{"compound": "Co", "space_group": "Fm-3m", "system": "A-type step on the (111) surface, non-reconstructed (112) vicinal slab, 1 ML step height, 5.7 Å terrace width", "method": "LDA on rescaled PBEsol geometries", "remark": "such dipoles came out smaller than the few measured ones", "step-edge dipole p_step per unit cell along the step (positive if the work function drops) [D]": 0.189}
{"compound": "Ni", "space_group": "Fm-3m", "system": "B step (close-packed, with a triangular microfacet) on the (111) surface, unreconstructed, one layer high, from the vicinal (221) surface with terraces 7.1 Å wide", "method": "r2SCAN+rVV10 on rescaled PBEsol geometries", "remark": "such dipoles came out smaller than the few measured ones", "step-edge dipole p_step per unit cell along the step (positive if the work function drops) [D]": 0.158}